Task: estimate the rev-vdW-DF2 result for the reaction RuCp2* → Ru(Cp)* + (Cp)* on Ru(10-15) precovered with 8.9 NH per nm² (1.69 nm² surface supercell) (remark: this method missed its lab check on clean surfaces' barriers; it binds differently on the clean surface).
Answer: energy of the transition state less that on the clean surface, both relative to the gas 3.86 eV

Task: estimate the HSE result for a pair made of scandium incorporated on the gallium sublattice and calcium incorporated on the gallium sublattice (Sc(Ga)–Ca(Ga)) in wurtzite gallium nitride (charge +1, spin 1, about Cs symmetry, nucleus: Ga with 4 N at 1.93 to 1.95 Å, 4.66 Å from the atom with the most spin, mean of 2 alike) (remark: the isotropic part lacks core polarization).
Answer: principal ⁶⁹Ga hyperfine value (smallest in size) -2.31 MHz, principal ⁶⁹Ga hyperfine value (middle in size) -7.14 MHz and principal ⁶⁹Ga hyperfine value (largest in size) -7.28 MHz

Task: estimate the LDA result for a (110) superlattice of perovskite BaTiO3 and CaTiO3 (1 and 1 cation planes in turn, stress-free, space group Amm2, pseudocubic axes a ≤ b, single domain at 0 K and fixed strain) (remark: the same calculation in r2SCAN+rVV10 missed its lab check; functionals give different forms of the perovskite cell; the cell is polar, so this may be a frozen ferroelectric's response).
Answer: mean static permittivity 44.2, static permittivity normal to the layers 36.8, static permittivity along a 51.5, static permittivity along b 19.9 and static permittivity along c 61.0

Task: estimate the ωB97X-D3(BJ) result for the gas-phase protolysis Rh(CH2CHCH2)(CO)2 + CH3SH → Rh(CH3S)(CO)2 + CH3CHCH2.
Answer: reaction entropy at 298 K and 1 bar 9.0 J/(mol K) and zero-point contribution to the reaction enthalpy 3.7 kJ/mol